Calculated properties

non-crystalline WO3, reaction W-O + H2 → W-H + H-O of one molecule with one W-O bond, at one 1.69 Å bond picked as typical, with the attacked W bonded to 5 O, and the leaving O to 1 W, before the molecule comes
functional: r2SCAN+rVV10
remark: a learned potential made the glass; its cells are open ones, with large voids
QTAIM charge of the attacked W center: 2.98 e
partial charge (Bader) on the leaving O: -0.78 e